Computed values

1. adsorbate-free Ru (0001) facet, S atom (bonded to 3 Ru of the surface) of reacted H2S (split into S (on Ru) and 2 × H (on Ru)), adsorbed at a surface density of 0.99 × 10¹⁴ per cm²: RPBE ΔSCF on r2SCAN+rVV10 geometries (remark: other products may be lower) binding energy of the S 2p3/2 photoemission line (zero at the Fermi level, calibrated using one measured line) 161.54 eV
2. adsorbate-free Mo (110) facet, S atom (bonded to 3 O and C) of intact adsorbed MeSO3H, adsorbed at a surface density of 0.89 × 10¹⁴ per cm²: PBEsol ΔSCF on r2SCAN+rVV10 geometries (remark: its lab check passed, but had no case like this; at best metastable, as a reacted form is lower) binding energy of the S 2p3/2 photoemission line (zero at the Fermi level, calibrated using one measured line) 169.07 eV
3. dried a-SiO2 slab with a free OH coverage of 1.4 nm⁻² and strained Si exposed at the surface, S atom (bonded to 2 H, and to Si of the surface) of intact adsorbed H2S, adsorbed at a surface density of 0.69 × 10¹⁴ per cm²: HSE06 ΔSCF on r2SCAN+rVV10 geometries (remark: its lab check passed, but had no case like this; one small patch, and a learned potential made the glass; the surface is metastable, as it has a lower form) S 2p3/2 XPS peak position on a binding-energy scale zeroed at the adsorbate-free surface's vacuum level and calibrated with one measured line 171.77 eV
4. bare (110) face of RuAl, S atom (bonded to 2 Ru and Al of the surface) of reacted COS (split into CO (on Ru) and S (on Al and Ru)), adsorbed at a surface density of 1.00 × 10¹⁴ per cm²: PBEsol ΔSCF on r2SCAN+rVV10 geometries (remark: its lab check passed, but had no case like this; other products may be lower) binding energy of the S 2p3/2 photoemission line (zero at the Fermi level, calibrated using one measured line) 161.50 eV
5. Si(100)-p(2×2) (clean, buckled dimers), S atom (bonded to H and C, and to Si of the surface) of intact adsorbed BuSH, adsorbed at a surface density of 0.85 × 10¹⁴ per cm²: r2SCAN ΔSCF on r2SCAN+rVV10 geometries (remark: its lab check passed, but had no case like this) S 2p3/2 XPS peak position on a binding-energy scale zeroed at the adsorbate-free surface's vacuum level and calibrated with one measured line 169.39 eV
6. non-crystalline Al2O3 carrying 7.2 fluorine atoms per nm² of surface, S atom (bonded to H and C, and to Al of the surface) of intact adsorbed EtSH, adsorbed at a surface density of 0.90 × 10¹⁴ per cm²: HSE06 ΔSCF on r2SCAN+rVV10 geometries (remark: its lab check passed, but had no case like this; one small patch, and a learned potential made the glass; the surface is metastable, as it has a lower form; a bond of the surface opens) S 2p3/2 XPS peak position on a binding-energy scale zeroed at the adsorbate-free surface's vacuum level and calibrated with one measured line 170.59 eV
7. amorphous HfO2 surface with OH at an areal density of 6.7 nm⁻², S atom (bonded to H and C, and to Hf of the surface) of intact adsorbed EtSH, adsorbed at a surface density of 0.84 × 10¹⁴ per cm²: r2SCAN ΔSCF on r2SCAN+rVV10 geometries (remark: its lab check passed, but had no case like this; one small patch, and a learned potential made the glass) S 2p3/2 XPS peak position on a binding-energy scale zeroed at the adsorbate-free surface's vacuum level and calibrated with one measured line 168.31 eV
8. clean (100) facet of the cubic polymorph of TaN (distorted structure), S atom (in SH; bonded to H, and to 2 Ta of the surface) of reacted H2S (split into SH (on Ta) and H (on Ta)), adsorbed at a surface density of 0.65 × 10¹⁴ per cm²: PBEsol ΔSCF on r2SCAN+rVV10 geometries (remark: its lab check passed, but had no case like this; the thin slab distorts; the surface is metastable, as it has a lower form; the slab is probably too thin, so it may be 0.4 eV off; other products may be lower) binding energy of the S 2p3/2 photoemission line (zero at the Fermi level, calibrated using one measured line) 162.61 eV